MnRhAuSn in F4̄3m, cubic, under an applied pressure of 15 GPa
functional: PBE
density of states N(E) averaged over approximately E_F ± 0.2 eV: 0.564 states/eV per atom
average band velocity magnitude at E_F: 5.347 10⁵ m/s
DOS spin polarization near E_F: -25.05 %
largest single-site spin moment (m_max): 3.501 μB

Li₅SbO in F4̄3m, cubic, at the lattice parameters of Li₅BiO
functional: PBEsol
harmonic mean of the directional hole effective masses: 0.242 mₑ

ZrCrCSi in R3m, rhombohedral
functional: PET-OMat-S (machine-learned potential)
lowest optical phonon frequency at Γ (imaginary shown as negative): 153.1 cm^-1

Pb₂HfTiO₆ in P4/mmm, tetragonal
functional: PBE
mean atomic volume: 13.5 Å^3/atom

AlMoC in P31m
functional: PBEsol
enthalpy of formation: 0.00 eV per atom

Zn₂SSe in P6₃mc, hexagonal
functional: PBE
calculated E_g: 1.35 eV

Ba2S3 in I41md
functional: vdW-DF-cx
mean atomic volume: 28.1 Å^3/atom

SrTaZn4Sb4 in P2/m
functional: PBEsol
density of states N(E) averaged over approximately E_F ± 0.2 eV: 0.411 states/eV per atom

Zr₅CN₄ in R3̄m, rhombohedral
functional: PBEsol
enthalpy of formation: -1.78 eV per atom

hcp Ru in P63/mmc, +2% biaxial strain in the (0001) plane, other dimensions held
functional: PBEsol
remark: without LO-TO splitting
highest phonon wavenumber at q = 0 (without LO–TO splitting): 255 cm^-1

copper(I) gallium oxide in I4mm, tetragonal, under an applied pressure of 12 GPa
functional: r2SCAN+D3(BJ)
dilatation ΔV/V: -14.36 %

Fe₂Pt₃Ni₃ in Cmmm, orthorhombic, under an applied pressure of 20 GPa
functional: PBE
unit-cell parameter a: 7.397 Å
b-axis lattice constant: 7.434 Å
c-axis length: 3.543 Å
ρ: 14.88 g/cm3
average nearest-neighbor distance: 2.530 Å